Crystal	Method	Ir-F distance (reacting bond in the first reactant) [Å]	Ir-F Mayer bond order (reacting bond in the first reactant)	Hirshfeld charge on the Ir in the first reactant [e]	H-H distance (reacting bond in the second reactant) [Å]	H-H Mayer bond order (reacting bond in the second reactant)
homogeneous gas-phase protolytic reaction between IrHF5 and H2 producing IrH2F4 and HF	ωB97X-D3(BJ)	1.91	0.77	0.77	0.76	1.00